bimolecular gas-phase exchange TiH3I + SiH4 → TiH4 + SiH3I by PBE0-D3(BJ)//ωB97X-D3(BJ) (remark: not checked against measurements; the saddle lies below the separated products) -> activation enthalpy at 298 K (from separated reactants, singlet path) 58.6 kJ/mol
amorphous BN with sp² bonding, reaction B-N + H2S → B-SH + H-N of one molecule with one B-N bond, at one 1.41 Å bond picked for a low transition state, with the attacked B bonded to 3 N, and the leaving N to 3 B at angles of 112° and 123° to the bond by r²SCAN on r²SCAN+rVV10 geometries (remark: barely checked against measurements; the glass is a bond-switching model; other bonds change too; probably about 0.2 eV too low, to judge by coupled cluster on molecules; the highest of 2 saddles; the attacked bond doesn't fully break) -> transition-state energy (relative to the free gas and the empty glass) 0.68 eV, activation barrier (from the molecule's lowest state beside the bond) 0.77 eV
gas-phase reaction Ga(allyl)Cl2 → GaCl2 + allyl by a collision-limit estimate on CCSD(T)//PBE0-D3(BJ) (remark: not checked against measurements; the program warned about an electronic state) -> log10 of an upper bound on the high-pressure rate constant in s⁻¹ (400 °C) -1.2
HfN (Fm-3m), Nb diffusing by the vacancy mechanism, on Hf's site, paired with a vacancy of Hf by r2SCAN (remark: not checked against measurements) -> solute-vacancy binding energy (positive if they attract) 0.03 eV
Co(CO)4* dissociation to Co(CO)3* and CO* on the Si-terminated CoSi2(111) surface at a precoverage of 8.1 H nm⁻², 1.12 nm² cell by r²SCAN+rVV10//rev-vdW-DF2 (remark: the same calculation in rev-vdW-DF2 missed its lab check on clean surfaces' barriers; the layer has a lower arrangement that the search missed) -> activation barrier from the adsorbed reactant 0.69 eV, energy of the transition state relative to the gas-phase reactant -1.38 eV
dangling bond on a Si atom bonded to three O, with S added, near the interface of SiO2 on Si(110), 4.3 Å into the amorphous SiO2 from interface 2 by TASK (remark: one site in one model; shallow levels aren't counted; a lower structure may be missing) -> stable charge with the Fermi level at the VBM of Si 0.00 e, stable charge with the Fermi level at the CBM of Si -1 e
amorphous In-Zn-O with In:Zn = 1:5, O atom (bonded to 4 Zn; 3.91 Å from the defect) at interstitial H (charge +1; as a hydroxyl; nearest metals Zn at 2.2 Å, Zn at 2.4 Å, Zn at 2.4 Å, Zn at 2.7 Å and In at 2.7 Å) by r2SCAN (remark: not checked against measurements; a learned potential made the glass; includes a lasting rearrangement of the glass; without the cell's charged background, about 0.2 eV higher per unit of positive charge; with the core hole its sign may differ) -> initial-state O 1s binding-energy shift (relative to its element's mean in the defect-free film) 0.23 eV, initial-state O 1s binding-energy shift (relative to the same atom without the defect) 0.34 eV
4H-SiC, complex of the Si vacancy and H in an interstitial position, in its lowest form at each charge by r2SCAN (remark: the spin is unsure; not checked against measurements) -> transition level above valence band (0/-1) 1.03 eV, pressure coefficient of the transition level's height above the valence band (0/-1) -5 meV/GPa, pressure coefficient of the transition level's depth below the conduction band (0/-1) 7 meV/GPa
WSi2 (I4/mmm), 0.2 at.% excess W by RPBE + dilute-defect thermodynamics (remark: the same calculation in r2SCAN missed its lab check on diffusion in compounds; a lower path may exist; may not be converged with the cell's size) -> effective activation energy at 300 °C of diffusion by the Si antisite-vacancy pair, formation plus migration (in the basal plane) 15.35 eV, effective activation energy at 300 °C of diffusion by the divacancy, formation plus migration (in the basal plane) 8.18 eV, effective activation energy at 300 °C of diffusion by the W interstitial, formation plus migration (in the basal plane) 8.14 eV
pristine RuO2(110), ordered monolayer of the thiol C4H10S (R-SH → RS* + H*, R = butyl, H* on a surface anion) by r²SCAN+rVV10 on rev-vdW-DF2 geometries (remark: not checked against measurements; r2SCAN+rVV10's magnetism here may be an artefact; a small difference, which magnifies errors; at one density or more, without spin, though the layer may be magnetic) -> reaction energy per added molecule (on going from 2.55 to 3.40 per nm², negative if favourable) -1.6 eV, reaction energy per added molecule (on going from 3.40 to 5.10 per nm², negative if favourable) -1.9 eV
GaInZnO4 (R3m), Si replacing In, ordered model, charge +1, no free-carrier scattering, 1e20 defects/cm³ by PBEsol (partly with r²SCAN force constants) + T-matrix and Boltzmann transport (remark: the same calculation in r2SCAN missed its lab check on dopants that give free carriers; the defect's scattering is probably a little low; the real, disordered material conducts heat much less well) -> lattice thermal conductivity at 300 K (along c) 15.4 W/(m K)
germanium on the silicon site near the SiO2/Si3N4 interface, 0.9 Å into the amorphous SiO2 from interface 2, at a site bonded to 1 N + 3 O by HSE06 (remark: one site in one model; a metastable level; this method missed its lab check; includes rebonding) -> vertical level above valence band of amorphous Si3N4 (charge -1 to -2) 4.51 eV, relaxation energy after the vertical transition (charge -1 to -2) 1.42 eV, vertical level above valence band of amorphous Si3N4 (charge -2 to -1) 1.06 eV, relaxation energy after the vertical transition (charge -2 to -1) 2.03 eV, mass-weighted displacement ΔQ between the charge states (-1/-2) 5.6 amu^½ Å
S in place of one Ti atom 5.1 Å below the Si/Ti-terminated Ti5Si3(0001) surface, S relaxes off the site by rev-vdW-DF2 (remark: this method missed its lab check on pure metals) -> substitution energy (S taken from gaseous H2S minus H2, Ti returned to solid Ti) 0.12 eV
Ru (P63/mmc), ordered alloy with As on 1 of 16 Ru sites, neutral Ru15As cell of symmetry P-6m2, in tension along [0001], other stresses relaxed by r2SCAN (remark: run without spin, though a magnetic state lies lower at the highest stress) -> distance between the Ru-As neighbours that the load stretches most (at 10% tensile strain) 2.929 Å, distance between the Ru-As neighbours that the load stretches most (at 11.1% tensile strain) 2.969 Å, distance between the Ru-As neighbours that the load stretches most (at 12.5% tensile strain) 3.024 Å, distance between the Ru-As neighbours that the load stretches most (at 15% tensile strain) 3.113 Å
product complex of the vapor-phase ligand redistribution WOF4 + Ga(CH3)3 → WO(CH3)F3 + Ga(CH3)2F, singlet by ωB97X-V -> W-F distance (bond that the reaction breaks) 2.19 Å, W-F Mayer bond order (bond that the reaction breaks) 0.35, Ga-C distance (bond that the reaction breaks) 3.60 Å, Ga-C Mayer bond order (bond that the reaction breaks) 0.00, W-C distance (bond that the reaction forms) 2.13 Å, W-C Mayer bond order (bond that the reaction forms) 1.09
anatase TiO2 co-doped with 1 Lu on Ti and 1 F on O sites per 16 formula units, lowest arrangement found, stress-free, space group Pm by DD-PBE0 on r²SCAN+rVV10 geometries (remark: not checked against measurements; 4f levels left out) -> computed band gap 3.62 eV
amorphous InGaZnO_x (In/Ga/Zn molar ratio 2/1/1), In atom (neighbours O at 2.07, 2.11, 2.11, 2.18 and 2.31 Å; nearest metal In at 3.27 Å; 2.18 Å from the defect) at an O vacancy (charge +2; the missing O was bonded to 3 In and 1 Zn; nearest metals In at 2.2 Å, In at 2.4 Å, In at 2.4 Å, Zn at 2.9 Å and Ga at 3.5 Å) by HSE06 ΔSCF on r²SCAN geometries (remark: not checked against measurements; a learned potential made the glass; includes a lasting rearrangement of the glass; without the cell's charged background, about 0.2 eV higher per unit of positive charge) -> core-level In 3d binding-energy shift (relative to its element's mean in the defect-free film) 0.35 eV
Ge(111) with a single hydrogen atom chemisorbed on each first-layer germanium atom, etch step (*Ge)2GeF2 + HCl(g) → (*Ge)GeClF2 + *GeH (HCl breaking the Ge-Ge back bond; once the site has reacted with 1 HF), 1.25 nm² cell by transition-state theory on rev-vdW-DF2//r²SCAN+rVV10 (remark: r2SCAN+rVV10 missed its lab check on barriers) -> log10 of the rate of crossing the barrier in s⁻¹ (from the gas at 1 Torr, per free site, 25 °C) -17.2, log10 of the rate of crossing the barrier in s⁻¹ (from the gas at 1 Torr, per free site, 250 °C) -8.6, log10 of the rate of crossing the barrier in s⁻¹ (from the gas at 1 Torr, per free site, 600 °C) -3.9, log10 of the rate constant of crossing the barrier in s⁻¹ (from the adsorbed state, 25 °C) -12.2, log10 of the rate constant of crossing the barrier in s⁻¹ (from the adsorbed state, 250 °C) -1.8, log10 of the rate constant of crossing the barrier in s⁻¹ (from the adsorbed state, 600 °C) 3.8
MoP (P-6m2), Ag migration by the interstitial mechanism by HSE06 on r²SCAN geometries (remark: not checked against measurements; a hybrid on so coarse a k-mesh is unreliable in a metal) -> migration barrier (within the (001) plane) 0.97 eV
GaP(001) in its 2×4 mixed-dimer structure, otherwise bare, reaction AsH2C(CH3)3(g) + Cl* → AsHC(CH3)3* + HCl(g) (exchange with a surface group; the molecule's H atom bonds to the surface group's Cl atom, and the rest of the molecule stays on the surface) at a surface Ga atom, a neighbouring P bears H, 2.36 nm² cell by r²SCAN+rVV10 -> H-Cl distance at the transition state (a bond that the reaction forms) 1.51 Å, As-H distance at the transition state (a bond that the reaction breaks) 1.92 Å, Ga-Cl distance at the transition state (a bond that the reaction breaks) 2.81 Å
monoclinic Hf0.5Zr0.5O2 (P21/c) alloyed with Si and Ce at 3.12% and 3.12% of the metal sites, respectively, stress-free, one quasi-random Hf15Zr15SiCeO64 cell by r2SCAN (remark: not checked against measurements) -> mean optical permittivity 4.70
Al (Fm-3m), S in an interstitial position, under 1 bar each of H2S and H2, if no compound forms by PBEsol on rescaled r²SCAN geometries (remark: not checked against measurements) -> log10 of the solubility in S atoms per host atom (100 °C) -26.1, log10 of the solubility in S atoms per host atom (400 °C) -15.5, log10 of the solubility in S atoms per host atom (800 °C) -10.5
bare RuAl(110), etch step CH3F(g) → CH (on 2 Al and 2 Ru) + F (on 1 Al) + 2 H (each on 1 Al and 2 Ru) (CH3F breaking its C-F bond), 1.00 nm² cell by r²SCAN+rVV10 (remark: other bonds change too; r2SCAN+rVV10's magnetism here may be an artefact; the saddle may be that of another motion) -> F-C distance at the transition state (a bond that the reaction breaks) 1.39 Å, lower bound on the transition state's imaginary frequency 963 cm-1
Ta2O5 with an amorphous structure, one triplet O2 molecule, at one cell's lowest site, centred 2.5 Å from the nearest atom of the undisturbed glass, closest contact O to O 2.65 Å, at rest by r²SCAN+rVV10 (remark: a learned potential made the glass; the search can miss sites where the gas takes an electron or reacts) -> Bader charge of the molecule -0.02 e, share of the free molecule's spin that stays on it 0.98, bond length in the molecule 1.223 Å, largest displacement of an atom of the glass 0.22 Å, strain energy of the glass 0.07 eV
NH2 adsorbate on Si-terminated TaSi2(10-12) bearing 7.9 N atoms nm⁻², 1.53 nm² cell by rev-vdW-DF2 (remark: this method missed its lab check on clean surfaces; the surface itself rearranges; the search may have missed a lower arrangement of the layer; may include a further rebuilding of the surface) -> formation energy (against NH3(g) and H2(g)) -1.33 eV, change in adsorption energy from the clean surface (positive if weaker) -0.10 eV
ScCp3 adsorbed on Al/Sc-terminated Al3Sc(111) precovered with 10.3 Sc per nm², 2.03 nm² cell by rev-vdW-DF2 (remark: an adsorbed state may be short-lived; it may split as it lands) -> net Bader charge on the adsorbate -5.64 e, work function change on adsorption -0.34 eV, highest harmonic wavenumber of the adsorbate 3144 cm-1
HF-induced rupture of the Si-O linkage in the Si(CH2CH2CF3)(OH)2-OSiH3 cluster (a model of a low-k film or a silane monolayer) in aqueous solution, 3 further explicit waters, etchant at 1 mol/L, an alternative to the lowest path found, associative path by PBE0-D3(BJ)/SMD//B3LYP-D4 (remark: this method missed its lab check) -> Gibbs energy barrier at 25 °C (largest rise from the reactants or any minimum reached first) 70.5 kJ/mol
ferroelectric orthorhombic (Pca2_1) Hf0.5Zr0.5O2(111) sandwiched between short-circuited Pt(111) electrodes, 6 cation planes thick, ordered alloy, fcc Pt strained to fit the film, abrupt single-domain model, polarization counted from cubic fluorite, with 1/2 O removed for each outermost cation at its top interface, at the bottom electrode by PBEsol on r²SCAN+rVV10 geometries (remark: the same calculation in r2SCAN+rVV10 missed its lab check; an electrode reconstructed; includes any change in the interface's bonding) -> change in the electron barrier on polarization switching (pointing away from the electrode minus toward it) 0.06 eV
a-SiO2 with 4.1 F atoms/nm², etch step (*O)2SiF2 + CH3F(g) → (*O)SiF3 + *OCH3 (CH3F breaking the Si-O back bond; once the site has reacted with 1 HF), at the Si that starts bonded to F at 1.56, F at 1.57, O at 1.60 and O at 1.60 Å, whose 1.60 Å bond breaks, 1.45 nm² cell by r²SCAN+rVV10 (remark: one patch of a glass that a learned potential made; one site of one small amorphous model; the surface is metastable, as it has a lower form; charges from the smooth valence density) -> total Bader charge of the atoms that came from the gas (at the transition state) -0.10 e, total Bader charge of the atoms that came from the gas (with the products adsorbed) -0.22 e
hydroxylated m-HfO2(-111) with 2.3 terminal and 2.3 bridging OH groups per nm², band of the antisymmetric Mo-F stretch of F bonded to Mo (one mode per cell) at the reacting site before the step O-MoF5* + H2O → O-MoF4(OH)* + HF (earlier: MoF6 binds at O-H and loses F as HF), 1.3 nm² cell by rev-vdW-DF2 (remark: other bonds also changed, which the equation doesn't show) -> mean length of the stretching bonds 1.857 Å
amorphous InGaZnO_x (In/Ga/Zn molar ratio 2/3/1), O atom (bonded to 1 In, 1 Ga and 1 Zn; 3.62 Å from the defect) at an O vacancy holding two H (charge +2; as one H on metal and a hydroxyl; the missing O was bonded to 2 In and 1 Ga; nearest metals Ga at 1.8 Å, In at 2.1 Å, In at 2.5 Å, Ga at 2.9 Å and Zn at 3.1 Å) by r2SCAN (remark: such values missed their lab check; a learned potential made the glass; the sign means little, as η is near 1) -> quadrupole coupling C_Q of ¹⁷O -5.48 MHz, field-gradient asymmetry η 0.99
alpha-Al2O3 (R-3c), Cl on O's site next to Hf on Al's site, charge +1, spin 1/2, about C1 symmetry, nucleus: O with 3 Al at 1.85 to 2.05 Å and 1 Hf at 2.18 Å, 2.18 Å from the atom with the most spin by HSE06 -> principal ¹⁷O hyperfine value (smallest in size) -0.27 MHz, principal ¹⁷O hyperfine value (middle in size) 0.54 MHz, principal ¹⁷O hyperfine value (largest in size) -11.4 MHz, core-polarization part of the isotropic ¹⁷O hyperfine coupling 1.69 MHz